{"formula": "P-62m TaN(10-11)/P4₂/nmc HfO₂(100) stack", "xc": "r2SCAN+rVV10", "shortest interatomic distance across the interface [angstrom]": 1.90, "dipole-induced potential shift at the interface [eV]": 1.27}
{"formula": "a-ZrO₂ with a BiCu metal gate", "xc": "r2SCAN", "remark": "a learned potential made the glass; this method failed a lab check: effective work function on HfO₂", "effective work function [eV]": 4.399}